Calculated properties

Within HSE06-D3(BJ)//r²SCAN+rVV10 with a ωB97M-V cluster correction, the reaction GeCl4(g) → GeCl3* + Cl* (dissociative adsorption) at the two atoms of one dimer (bare Ge and bare Ge) on otherwise chlorine-terminated Ge(001) 2x1 surface (2.56 nm² supercell) (remark: not checked against measurements) is found to have an adsorption energy before reaction (negative if bound) of -0.79 eV and a reaction energy (from the separated reactants to the product) of -1.93 eV.
The etch step (*N)SiF3 + HCl(g) → *NH + SiClF3(g) (HCl breaking the last Si-N back bond; once the site has reacted with 2 HF) on NH$_2$/NH-terminated a-Si$_3$N$_4$ (4.3 NH$_2$ nm⁻², 4.3 NH nm⁻²) (at the Si atom initially coordinated to three F at 1.57, 1.58 and 1.59 Å and one N at 1.68 Å, breaking the 1.68 Å bond, 1.16 nm² supercell) was studied in RPBE//r²SCAN+rVV10 (remark: not checked against measurements; a proton is already shared or passed in the adsorbed state; one patch of a glass that a learned potential made; one site of one small amorphous model; the reference surface relaxed to a lower form; the surface is metastable, as it has a lower form), where its adsorption energy before reaction (negative if bound) equals -0.48 eV.
The reaction O-ZnCl* + H2O → O-Zn(OH)* + HCl (co-reactant's ligand exchange; following O-H* + ZnCl2 → O-ZnCl* + HCl; the grafted Zn is bonded to one O and one OH of the surface) on OH-terminated α-cristobalite SiO$_2$(101) with 4.9 OH nm⁻² as single silanols (cell area 1.63 nm²) was studied in HSE06-D3(BJ)//r²SCAN+rVV10 (remark: not checked against measurements), where its adsorption energy before reaction (negative if bound) equals -0.98 eV, its reaction energy (from the separated reactants to the separated products) equals 0.94 eV, its reaction energy (from the separated reactants to the separated products, at the best site found) equals 0.80 eV, its reaction energy (from the separated reactants to the adsorbed products, before desorption) equals 0.49 eV and its desorption energy of the gaseous product equals 0.45 eV.
The reaction SiHCl3(g) → SiHCl2* + Cl* (dissociative adsorption) at two top atoms that face each other across a trough (bare Si and bare Si) on Si(110) with H termination away from the reaction site (1.25 nm² supercell) was studied in r²SCAN+rVV10 (remark: not checked against measurements), where its adsorption energy before reaction (negative if bound) equals -0.30 eV and its reaction energy (from the separated reactants to the product) equals -2.18 eV.